DFT results

Within HSE06, the (101) surface of Sc3CuAl2 (P4/mmm) (9.2 Å film) is found to have a theoretical band gap E_g of 0.0 eV.
Within r2SCAN, SrMg2Y (P4/mmm, No. 123) is found to have a cell length a of 3.997 Å, a lattice parameter c of 8.000 Å, a ρ_calc of 2.925 g/cc, an average nearest-neighbour interatomic distance of 3.389 Å and a minimum nearest-neighbour distance of 3.308 Å.
A Sn-for-Li substitution in ilmenite-type lithium niobate (site fraction 1/8) was studied in PBEsol, where its ΔE_sub equals 4.1 eV.
Within r²SCAN+rVV10, W substituting for Re in ReO2F3 (P21/c) (1 in 8) is found to have a cell length a of 5.367 Å, a length of lattice vector b of 4.848 Å, a lattice parameter c of 12.32 Å, an average distance from the dopant site to its 4 nearest neighbors of 1.806 Å and a lattice volume change on a per-atom basis of 0.688 %.
A Pb-for-Ag substitution in AuAg2In (I4/mmm, No. 139) (site fraction 1/18) was studied in MS0 (remark: doubtful: it includes the strain energy of another functional's geometry), where its ΔE_sub equals 0.9 eV.
Within r2SCAN, a Re-for-Mo substitution in V3W3Mo (P-1, No. 2) (site fraction 1/4) is found to have a ΔE_sub of -0.7 eV.
Within MACE-MPA-0 (machine-learned potential), Cd2Zn3S4Se (I-4m2, No. 119) is found to have a min. optical phonon freq. at Γ (imag. as negative) of 45.00 cm-1.
Within PBEsol+D3, Sr2SiGeH12 (R-3m) is found to have a conduction-band effective mass of 0.28 m_e.
Within r2SCAN, RhPd8 (I4/mmm, No. 139) is found to have an average volume per atom of 15 Å³ per atom.
The (001) surface of ScVO3 (Pnma) (10.0 Å film) was studied in r²SCAN+rVV10, where its net magnetic moment μ equals 0.4 μ_B/atom.
Au substituting for Hg in Cd3HgS3Se (Cm) (1 in 4) was studied in HSE06, where its theoretical energy separation between the highest filled and lowest empty states equals 0.000 eV.
Within r2SCAN, Sc3Cu7Zn2 (C2/m, No. 12) is found to have a cell length a of 8.649 Å, a length of lattice vector b of 4.994 Å and a lattice parameter c of 8.567 Å.